Computed values

r²SCAN+U predicts that MnSr2Li2O4F3 [P-421m, No. 113] has a total magnetic moment per atom of 0.00 Bohr magnetons per atom.
r²SCAN+U+rVV10 gives CsVF3 [P63/mmc] a total magnetic moment per atom of 0.00 Bohr magnetons per atom.
r²SCAN+rVV10 gives Ag2HgBr4 [Cmmm] a total magnetic moment per atom of 0.00 Bohr magnetons per atom.
DFT (r2SCAN) predicts that NiAcO3 [Pm-3m, No. 221] has a total magnetic moment per atom of 0.20 Bohr magnetons per atom.